DFT results

| Crystal | System | Method | Remark | ω_harm [cm-1] |
|---|---|---|---|---|
| sapphire (alumina) | C–Y complex (C(Al)–Y(Al)), charge -1, C1 symmetry, further mode above the host's phonon bands: the 2nd highest of 2, largest on an O with 3 Al as neighbours | r2SCAN | the structure may be metastable in r2SCAN | 926 |